Calculated properties

When the Rb2ReCl6 (111) surface in No. 225 (t_film = 5.7 Å) is calculated with PBEsol (remark: not the ground state), the net spin moment is 0.33 μ_B/atom.

We ran AM05 on Sn substituting for P (next to 4 Al) in In2Al5P3As4 in R3m (1 in 9) and found that its calculated max. energy gap near E_F is 1.016 eV and its calculated HOMO-LUMO gap is 0.000 eV.

We ran HSE06 on ordered Cs0.5Rb0.5PbBi in No. 44 and found that its calculated minimum direct band gap is 1.077 eV.

When LaCu2GaGe in No. 129 is calculated with HISS, the density of electronic states g(E) within roughly 0.2 eV on either side of the Fermi level is 0.319 states/eV per atom.

We ran PBEsol on ZnCd4Se2S3 in C2 and found that its harmonic average of the effective mass of holes over crystal directions is 0.234 m_e, its median ħω of optical transitions is 5.157 eV and its alloy formation enthalpy from the I-4 parent compounds ZnCd4Se5 and ZnCd4S5 is 3.631 meV per atom.

We ran HSE06 on the ordered Hg0.5Zn0.5S0.25Te0.75 (010) surface in No. 8 (t_film = 10.8 Å) and found that its VBM depth below vacuum is 5.71 eV.

When the Ca2Rh2Sb (100) surface in No. 15 (t_film = 19.2 Å) is calculated with optPBE-vdW, the calculated bandgap energy is 0.00 eV.

We ran HSE06 on Sr3Au2In7 in No. 12 and found that its density of electronic states g(E) within roughly 0.4 eV on either side of the Fermi level is 0.371 states/eV per atom.

When ordered Mg0.4Cd0.2Zn0.4Se in No. 160 is calculated with HSE06, the volume per atom is 25.6 Å³/atom.

When the neutral point defect Vac(F) in ZnNbF6 in No. 149 (24 atoms per supercell, pure elements as reference) is calculated with PET-MAD-S 1.6 (machine-learned potential), the ΔE_f is 4.80 eV.

When the point defect S(Sb) in indium antimonide in No. 156 (site fraction 1/18) is calculated with HSE06 (remark: doubtful), the substitutional energy is 0.25 eV.

We ran MACE-MPA-0 (machine-learned potential) on the (110) surface of ZrCu2In in Fm-3m (6.7 Å film) and found that its γ_surf is 1.25 J/m².

When a sheet of Bi2Sb2S3Te3 in Pm (1 layer) is calculated with LDA, the harmonic average of the effective mass of holes over crystal directions is 0.414 m_e.

We ran SG4 on the (100) surface of α-V2O5 in Pmmn (5.3 Å film) and found that its CBM depth below vacuum is 5.67 eV. In experiments on V2O5 (Pmmn), the electron affinity is 6.46 eV.

We ran HSE06 on the point defect Sb(Te) (4-fold site) in Cs2Te3 in No. 71 (site fraction 1/21) and found that its net spin magnetisation per cell is 1 μ_B and its maximum spin magnetic moment on a single atom is 0.398 μ_B.

When the neutral point defect Fe(Ca) in Ca6FeN5 in No. 193 (24-atom host supercell) is calculated with HISS, the net spin magnetisation per cell is 10 μ_B and the maximum spin magnetic moment on a single atom is 3.343 μ_B.

We ran HSE06 on AuAg4Al in No. 65 and found that its density of electronic states g(E) within roughly 0.4 eV on either side of the Fermi level is 0.253 states/eV per atom.

When the neutral point defect Ta(Co) (site 1 of 4) in TaNb2MoCo12 in No. 107 (32-atom host supercell) is calculated with r2SCAN, the density of electronic states g(E) within roughly 0.4 eV on either side of the Fermi level is 0.806 states/eV per atom.

We ran HSE06 on CaMgAg2Au3 in C2 and found that its density of electronic states g(E) within roughly 0.4 eV on either side of the Fermi level is 0.291 states/eV per atom and its alloy formation enthalpy from the I-4m2 parent compounds CaMgAg5 and CaMgAu5 is -40.22 meV per atom.

We ran PET-OMat-S (machine-learned potential) on the point defect Ga(Al) in Zr5AlPb2 in No. 15 (site fraction 1/4) and found that its substitutional energy is -0.30 eV.

When the (010) surface of SrTeO4 in P2/c (18.1 Å film) is calculated with r2SCAN, the VBM depth below vacuum is 5.81 eV.

We ran r2SCAN on a (110) surface slab of Fe2CuAl3 (roughly 8 Å in thickness, outermost Cu sites occupied by Mn) and found that its net spin moment is 1.04 μ_B/atom.

When the point defect P(Ge) in yttrium oxyorthogermanate in No. 15 (site fraction 1/4) is calculated with HSE06, the calculated max. energy gap near E_F is 5.689 eV and the calculated HOMO-LUMO gap is 0.000 eV.

When the point defect Ca(Sc) in K2ScRuO6 in No. 225 (site fraction 1/4) is calculated with OFR2, the density of electronic states g(E) within roughly 0.4 eV on either side of the Fermi level is 0.390 states/eV per atom.